{"compound": "(1 C + 2 F + 3 H)/m-HfO2(−111) system in configuration 567991", "method": "PBEsol", "energy change from the start [eV]": -5.80}
{"compound": "Si: silicon with 1 B added and 3 Si removed, structure e1d10b", "method": "DFT-r2SCAN", "energy change from the start [eV]": -1.92}
{"compound": "ZrO2: monoclinic ZrO2 with 3 C and 1 H added, and 2 O removed, in charge state +1, structure 61a56d", "method": "PBEsol", "energy change from the start [eV]": 0.80}
{"compound": "TiN: the TiN(001) surface with 1 N and 4 O added, structure 61af53", "method": "PBEsol", "energy change from the start [eV]": 0.66}
{"compound": "defect formed in monolayer MoS2 by removing 3 Mo and introducing 1 H (model 516112)", "method": "PBEsol", "energy change from the start [eV]": -2.77}
{"compound": "MoSe2: monolayer MoSe2 with 1 F, 2 Mo, 1 O and 2 H added, structure 6ccd2d", "method": "DFT-r2SCAN", "energy change from the start [eV]": -5.31}
{"compound": "Ru: the Ru(0001) surface with 1 C, 2 N and 2 H added, structure 117d50", "method": "DFT-r2SCAN", "energy change from the start [eV]": -0.28}
{"compound": "SiO2: α-quartz with 1 B added, and 1 O and 1 Si removed, in charge state −1, structure 33d2df", "method": "PBEsol", "energy change from the start [eV]": -0.83}